DFT results

At the BLYP level, monoclinic ordered Hf1.5Zr0.5TaWSi2 (space group #6) (remark: doubtful: it includes the strain energy of another functional's geometry) shows a mixing energy relative to Hf2TaWSi2 and Zr2TaWSi2 in the Pmn21 structure of 0.140 meV per atom.